Computed values

BaYB₂O₆ [R-3] by SevenNet-0 (machine-learned potential) => formation energy -2.80 eV per atom